Calculated properties

formula; symmetry; system; theory; specific surface energy [J m⁻²]
ThSi (thorium silicide); Cmcm; (010) surface; DFT (r2SCAN); 1.22
MnCo6Ni6B (manganese cobalt nickel boride); R-3; (4-1-32) surface; DFT (r2SCAN); 2.20